First-principles data

SnReSSe3 (Pm, monoclinic) was studied in GGA-PBEsol (remark: doubtful: it includes the strain energy of another functional's geometry), where its ΔEf equals -0.2 eV/atom.
GeZnO2 (P4mm) was studied in LDA (remark: doubtful: it includes the strain energy of another functional's geometry), where its ΔEf equals -1.3 eV/atom.
Within HSE06, TiW2Al5 (P4/mmm, tetragonal) (remark: doubtful: it includes the strain energy of another functional's geometry) is found to have a ΔEf of -0.2 eV/atom.
Within HSE06+D3(BJ), C34H24S2 (C2/c) is found to have a ΔEf of 0.0 eV/atom.
W2RuPt (Pmmm) was studied in HSE06 (remark: doubtful: it includes the strain energy of another functional's geometry), where its ΔEf equals -0.1 eV/atom.
Within LAK, Mg6CdAl (P4/mmm, tetragonal) is found to have a ΔEf of 0.0 eV/atom.
Within vdW-DF3-opt1, Sr2Rh2GeSi (P4mm, tetragonal) (remark: doubtful: it relaxed to a cell whose proportions differ from the given one's by over 8%) is found to have a ΔEf of -0.8 eV/atom.
C5RuSe5 (C2/c, monoclinic) was studied in rVV10, where its ΔEf equals 1.0 eV/atom.